DFT results

| Formula | Symmetry | Case | Method | Result | observed |
|---|---|---|---|---|---|
| indium(III) selenide (In2Se3) | Cm, monoclinic | nonmagnetic calculation | r2SCAN+rVV10 | density 5.95 g/cm³; cohesive energy 3.33 eV/atom | In2Se3 (hexagonal): density = 5.8 g/cm³ (298 K); In2Se3 (phase not stated): cohesive energy = 3.05 eV per atom (heats of formation) |
| LaCuSi | P63/mmc | - | PBEsol | density 6.16 g/cm³; energy above competing phases -19 meV/atom; states at Fermi level 0.37 per eV per atom | - |